Crystal, Space group, Case, Theory, Formation energy [eV/atom], experiment
Au7Cu, "C2/m, #12", -, DFT (r2SCAN), 0.0, -
Ga3PSe3, "Cm, #8", -, hybrid DFT (HSE06), -0.6, -
TaCuO3, "R-3c, #167", -, vdW-DF-cx, -2.1, -
CuN2O6, "Cmce, #64", -, r2SCAN+rVV10, -0.4, CuN2O6 (phase not stated): formation enthalpy -73.4 kcal/mol (298 K)
La4NiSb4, Immm, -, DFT (r2SCAN), -1.3, -
Ti2EuLiO6, "R3, #146", -, DFT (r2SCAN), -3.2, -
BeV6P, "Pm-3, #200", -, DFT (PBE), -0.3, -
Mo2AcLaN6, "R3, #146", -, DFT (r2SCAN), -1.1, -
K2NH5, "P-1, #2", -, DFT (PBE), -0.2, -
GeH4, "I213, #199", -, r2SCAN+rVV10, 0.1, -
Ni6SnSb, Pmm2, -, DFT (r2SCAN), -0.1, -
ScAsO4, P2/c, -, DFT (PBE), -2.1, -
IrBa2, "P-3m1, #164", -, r2SCAN+rVV10, -0.1, -
HfCuKSe3, "Cmcm, #63", -, hybrid DFT (HSE06), -1.3, -
Co7Ta3B2, "R-3m, #166", -, DFT (PBE), -0.4, -
TaTiO4, "Cmmm, #65", spin-restricted, DFT (PBE), -2.8, -